Calculated properties

According to r2SCAN, V12As7 (space group P-6) has an avg. Bader charge (V) of 0.85 e and an avg. Bader charge (As) of -1.46 e.
According to r2SCAN, La3Al2Si4 (space group C2/m) has a g(EF) of 0.46 per eV per atom.
At the r2SCAN+rVV10 level, HgIn2SnI4 (space group C2/m) shows an occupied Sn 5s band center relative to the valence band maximum of -5.88 eV, a number of electrons in occupied 5p states per Sn atom of 1.7, a number of electrons in occupied 5p states per I atom of 5.2 and an occupied I 5p band center relative to the valence band maximum of -2.58 eV.
According to HSE06, TiRhP (space group Pnma) has a theoretical band gap Eg of 0.00 eV.